Computed values

TeSe (P2₁2₁2₁), (010)-oriented surface, film 13.1 angstroms in thickness by HSEsol → calculated band gap 0.00 eV; vs experiment: bulk Se0.5Te0.5 (alloy, P3121): optical gap = 0.75 eV (approximate, nominal composition, optical absorption)
YGa3Al2 (P-3m1), (10-10) surface, 11.7 Å film by HSE06 → calculated band gap 0.00 eV
Na₅HCl₄ (R3̄m) by HSE06 → calculated band gap 4.98 eV
AgAu₂Nb, thin (110)-oriented layer, ~8 Å thick, outermost Ag replaced by Zn by r²SCAN → calculated band gap 0.00 eV
CuSr (R3̄m), (112̄0)-oriented surface, film 8.5 angstroms in thickness by HSE06 → calculated band gap 0.00 eV
BeZn2CdSeTe3 (Cm) by r2SCAN+rVV10 → calculated band gap 1.36 eV
Pb5S2SeTe2 (Imm2) by HSEsol → calculated band gap 0.68 eV
TaTi4Nb4 (Fmm2) by HSE06 → calculated band gap 0.00 eV
AlIn₂Te₄ (I4̄2m), (101)-oriented surface, film 5.7 angstroms in thickness by HSE06 → calculated band gap 0.00 eV
Na₅RbAs₂ (Immm), (010)-oriented surface, film 4.5 angstroms in thickness by r²SCAN → calculated band gap 0.68 eV
TiPt2Al (P4/mmm), (110) surface, 6.0 Å film by HISS+SOC → calculated band gap 0.00 eV
δ-Al₃Pd₂, (101̄0)-oriented surface, film 10.9 angstroms in thickness by r²SCAN → calculated band gap 0.00 eV
CrNbF6 (P4/mmm) by vdW-DF2 → calculated band gap 0.00 eV
Bi₃SbP₄S₄ (P1) by evGW@r2SCAN → calculated band gap 1.62 eV
NiHfGe (Pnma), (100)-oriented surface, film 6.4 angstroms in thickness by r²SCAN → calculated band gap 0.00 eV
ZrTi2VN4 (R-3m) by HISS → calculated band gap 0.00 eV
Mn₆GeGa (Amm2) by PBEsol+DMFT → calculated band gap 0.00 eV
Ag₃Pt (I4/mmm), (100)-oriented surface, film 8.1 angstroms in thickness by vdW-DF3-opt1 → calculated band gap 0.00 eV
PtRaCl₆ (R3̄m) by DD-r2SCANH → calculated band gap 3.86 eV
Sn₆PtSr₂ (P3̄m1), (0001)-oriented surface, film 6.0 angstroms in thickness by HSE06 → calculated band gap 0.00 eV
Co₆V₇ (R3̄m), (101̄1)-oriented surface, film 8.0 angstroms in thickness by r²SCAN → calculated band gap 0.00 eV
SrBaGe₂ (Pmc2₁) by PBEsol → calculated band gap 0.00 eV
Hf2Au3 (P4/nmm), (100) surface, 7.0 Å film by r²SCAN → calculated band gap 0.00 eV
Ag₂Ba (P6/mmm), (112̄0)-oriented surface, film 9.6 angstroms in thickness by HSE12 → calculated band gap 0.00 eV
La₆PAs₅ (C2/m), (010)-oriented surface, film 6.5 angstroms in thickness by HSE06 → calculated band gap 0.00 eV
VCsCl₆ (C2/m), (010)-oriented surface, film 17.2 angstroms in thickness by HSE03 → calculated band gap 1.71 eV
Cu₆La₂Sr (P6/mmm), (101̄0)-oriented surface, film 19.1 angstroms in thickness by HSE06 → calculated band gap 0.00 eV
TiCl₂ (R3m), ultrathin sheet, 4L by TASK → calculated band gap 1.05 eV
SnAu₉ (C2/m), (010)-oriented surface, film 6.2 angstroms in thickness by r²SCAN → calculated band gap 0.00 eV
Al₄NiPtIr₂ (P4mm), (110)-oriented surface, film 8.3 angstroms in thickness by r²SCAN → calculated band gap 0.00 eV
CoHfSi (Pnma), (001)-oriented surface, film 7.0 angstroms in thickness by HISS → calculated band gap 0.00 eV
GaB3N3P (P3m1), (11-20) surface, 4.3 Å film by HSE12s → calculated band gap 1.34 eV